Calculated properties

one Na atom on free-standing pristine monolayer 1H-MoS2, at 6% biaxial tension, where it lands, in a periodic sheet of 81 atoms
functional: r2SCAN+rVV10
remark: the spin state depends on the k-mesh
E_HOMO vs. vacuum level on the side with the atom: -4.72 eV
lowest unoccupied molecular orbital (LUMO) energy with respect to the vacuum on the atom's side of the sheet: -4.58 eV

single Hf atom on unsupported 1H-phase WS2 monolayer with a pore left by removing one W and its full shell of six S, as-landed position, N_sheet = 74 with PBC
functional: HSE06+rVV10 on r2SCAN+rVV10 geometries
E_HOMO vs. vacuum level on the side with the atom: -5.75 eV
lowest unoccupied molecular orbital (LUMO) energy with respect to the vacuum on the atom's side of the sheet: -5.29 eV